- 4H hexagonal perovskite BaCrO₃, Ba-site Lu (site 1 of 2), sublattice concentration 1/8: r2SCAN+rVV10 (remark: not the ground state) N(E) within ~0.4 eV of EF 0.414 states/eV per atom, spin polarization ratio near the Fermi energy 100 %, net spin magnetic moment per cell 17 Bohr magnetons, largest local spin magnetic moment μ_spin 2.342 Bohr magnetons
- AmI₂ in P2₁/c, (001) surface plane, slab thickness = 7.6 Å: HISS E_vac − E_CBM 3.71 eV
- Ti₈N₃O₂ in C2/m, (110) surface plane, slab thickness = 15.1 Å: DFT-PBEsol N(E) within ~0.2 eV of EF 0.752 states/eV per atom
- Cu₃ScAl₂SiSe₈ in P4̄: TASK effective mass of electrons 1.27 m_0
- La₂PdAs in Cmcm, neutral As-site vacancy, 32-atom simulation cell: DFT-PBEsol N(E) within ~0.4 eV of EF 0.731 states/eV per atom
- Ba₂NH in R3m, N-site C, sublattice concentration 1/7: DFT-HSE06 (remark: doubtful: it includes the strain energy of another functional's geometry) energy of substitution 3.62 eV
- Y4SiSbTe2 in P2/m, neutral Te vacancy (site 1 of 2), 32-atom cell, from the pure elements: DFT-PBEsol formation energy E_f 3.79 eV
- Cs₂MgFeC₆N₆ in Fm3̄m, C-site B, sublattice concentration 1/12: DFT-HSE06 cell length a 10.48 Å, mean separation between the doped site and its nearest neighbour (NN) 1.263 Å, per-atom volume change ΔV/V0 1.523 %